Calculated properties

low quartz (SiO₂), substitutional Sn on the Si site adjacent to substitutional S on the O site (SnSi–SO), defect charge of 0 | r²SCAN (remark: such values missed their lab check) | Si 2p EB(defective) − EB(pristine) in the initial-state picture for an atom 3.7 Å from the defect centre 0.05 eV | O 1s EB(defective) − EB(pristine) in the initial-state picture for an atom 3.8 Å from the defect centre 0.00 eV | Si 2p EB(defective) − EB(pristine) in the initial-state picture for an atom 3.9 Å from the defect centre -0.11 eV | Si 2p EB(defective) − EB(pristine) in the initial-state picture for an atom 4.0 Å from the defect centre 0.13 eV